Simulation summary

shorted capacitor of wurtzite Al0.67Sc0.33N (0001) on Mo(110) and under Ru(0001), 8 cation planes thick, ordered alloy with zigzag chains of the rarer cation, bcc Mo and hcp Ru strained to fit the film, abrupt single-domain model, polarized toward the top interface, at the interface that the polarization points away from
functional: r2SCAN+rVV10
remark: not checked against measurements
number of contacts per unit area between film Sc and electrode Mo atoms: 15.7 per nm²
shortest Sc(film)–Mo(electrode) distance: 2.75 Å
average Sc(film)–Mo(electrode) contact distance: 3.28 Å